Computed values

| formula | space group | system | experiment | theory | remark | result |
|---|---|---|---|---|---|---|
| rhodochrosite (MnCO3) | - | - | ordered moment = 5 μB (calcite, for Mn) | LDA+U | - | maximum site-projected spin moment 4.605 Bohr magnetons |
| half-Heusler TiPtGe | F-43m | +0.8% uniaxial strain along [001] | - | GGA-PBE | - | lowest optical-branch frequency at the BZ center (negative for an imaginary mode) 187.3 1/cm; mean high-frequency relative permittivity 19.89; zero-frequency electronic refractive index (directional average) 4.460 |
| hafnium zirconium titanium oxide (HfZr2TiO8) | Amm2, No. 38 | - | - | LAK | doubtful: it includes the strain energy of another functional's geometry | ΔE_f -3.66 eV atom⁻¹ |
| strontium hafnium niobium oxide (Sr2HfNbO6) | P4/mmm, No. 123 | - | - | GGA-PBE | doubtful: it includes the strain energy of another functional's geometry | ΔE_f -3.10 eV atom⁻¹ |